With DFT (r2SCAN), we obtain for ruthenium-electrode stack, Ru(0001)/a-Al2O3/Ru(0001), with one oxygen vacancy (within the amorphous Al2O3 layer, d = 7.1 Å from the electrode's outermost plane, interface 1, 3 Al neighbours, 10.5×10¹³ cm^-2) (remark: one site in one model) a number of electrons transferred from the defect to the electrode (Bader) of 1.16 and a shortest distance across the vacancy, Al-Al of 3.32 Å. Calculations on O interstitial in an electrode/dielectric/electrode stack of (010)-oriented monoclinic HfO2 between W(110) (1.6 Å from the outermost atomic plane of the electrode at interface 2, 9.4×10¹³ cm⁻²) with hybrid DFT (HSE06) (remark: one site in one model) yield a number of electrons transferred from the defect to the electrode (Bader) of -0.96 and a Bader charge on O of -1.34 e. Calculations on the Nb_Hf substitutional defect in an Ru(0001)/amorphous HfO2/Ru(0001) metal-insulator-metal stack (2.5 angstrom from the electrode's outer atomic plane at interface no. 1, bonding partners 5 O and 3 Ru, 10.5×10¹³ per square centimetre) with hybrid DFT (HSE06) (remark: one site in one model; run without spin) yield a number of electrons transferred from the defect to the electrode (Bader) of 0.02 and a Bader charge on Nb of 2.35 e. Calculations on oxygen vacancy defect in a monoclinic-phase ZrO2(010) capacitor with top and bottom TiN(001) electrodes and 5.5 more oxygen atoms per nm² (in m-ZrO2, 4.4 Å from the outermost atomic plane of the electrode at interface 1, coordinated by 4 Zr, 9.2×10¹³ cm⁻²) with LAK (remark: one site in one model; only metastable here) yield a number of electrons transferred from the defect to the electrode (Bader) of 0.40. With DFT (r2SCAN), we obtain for C substituting for O in an orthorhombic Hf0.5Zr0.5O2 stack between TiN(111) electrodes with 5.6 nm⁻² excess O (1.4 angstrom from the electrode's outer atomic plane at interface no. 2, bonding partners 3 Ti and 1 Zr, 6.3×10¹³ per square centimetre) (remark: one site in one model) a number of electrons transferred from the defect to the electrode (Bader) of -0.52, a length of the shortest bond formed by the C atom, with Ti of 2.09 Å and a Bader charge on C of -1.91 e. Calculations on interstitial N in an amorphous SiO2 stack with Ru(0001) electrodes on both sides and 1.1 extra O per nm² (1.0 Å from the outermost atomic plane of the electrode at interface 1, 10.5×10¹³ cm⁻²) with hybrid DFT (HSE06) (remark: one site in one model; run without spin) yield a number of electrons transferred from the defect to the electrode (Bader) of -0.91 and a Bader charge on N of -0.92 e. Calculations on an extra N atom at an interstitial site in an amorphous HfO2 stack between TiN(111) electrodes, O-enriched by 5.2 per nm² (1.6 Å from the outermost atomic plane of the electrode at interface 1, 8.6×10¹³ cm⁻²) with DFT (PBEsol) (remark: one site in one model; the defect moves or rebonds away from this site) yield a number of electrons transferred from the defect to the electrode (Bader) of -0.38 and a Bader charge on N of -1.68 e. Calculations on Mg on Hf's site in a stack of monoclinic HfO2(010) between Mo(110) electrodes with 5.6 more O per nm² (3.2 Å from the electrode's outer plane at interface 1, in the monoclinic HfO2, at a site bonded to 7 O, 9.4×10¹³ per cm²) with LAK (remark: one site in one model) yield a number of electrons transferred from the defect to the electrode (Bader) of -0.75 and a Bader charge on Mg of 1.77 e. With LAK, we obtain for interstitial Cl in an amorphous Al2O3 stack with Mo(110) electrodes on both sides and 6.2 extra O per nm² (2.2 Å from the outermost atomic plane of the electrode at interface 1, 8.9×10¹³ cm⁻²) (remark: one site in one model; includes another atom's leaving its site) a number of electrons transferred from the defect to the electrode (Bader) of -0.43 and a Bader charge on Cl of -0.86 e. With DFT (r2SCAN), we obtain for La on Al's site in a stack of amorphous Al2O3 between TiN(001) electrodes (3.0 Å from the electrode's outer plane at interface 1, at a site bonded to 4 O, 8.6×10¹³ per cm²) (remark: one site in one model) a number of electrons transferred from the defect to the electrode (Bader) of 0.00, a length of the shortest bond formed by the La atom, with O of 2.21 Å and a Bader charge on La of 2.11 e. With LAK, we obtain for interstitial H in a TaN(001)/m-HfO2(001)/TaN(001) stack (in monoclinic HfO2, 8.6 Å from the outermost electrode plane at interface 1, 7.5×10¹³ cm⁻²) (remark: one site in one model) a number of electrons transferred from the defect to the electrode (Bader) of 0.06 and a Bader charge on H of -0.62 e. With hybrid DFT (HSE06), we obtain for N on O's site in a stack of amorphous Ta2O5 between TiN(001) electrodes with 5.2 more O per nm² (2.0 Å from the electrode's outer plane at interface 1, at a site bonded to 1 Ta + 1 Ti, 8.6×10¹³ per cm²) (remark: one site in one model) a number of electrons transferred from the defect to the electrode (Bader) of -0.21 and a Bader charge on N of -1.34 e.